Computed values

crystal	space group	case	method	surface energy per unit area [J/m2]
hafnium iron silicide (HfFe₂Si₂)	Pbcm, #57	(001) surface	r2SCAN meta-GGA	1.91
copper cadmium gallium sulfide (CuCdGaS₃)	C222₁, #20	(011) surface	r2SCAN meta-GGA	0.50
TiMo3	Immm	(001) surface	r2SCAN meta-GGA	2.87
TcCoAl	I4mm	(103) surface	r2SCAN meta-GGA	2.18
BaSeO4	Pnma	(001) surface	r2SCAN meta-GGA	0.40
barium copper germanide (BaCu₂Ge)	Pmmn, #59	(101) surface	r2SCAN meta-GGA	0.73
TiMo₅ intermetallic	C2/m, #12	(100) surface	r2SCAN meta-GGA	3.10
CaAuIn intermetallic	Pnma, #62	(101) surface	r2SCAN meta-GGA	0.76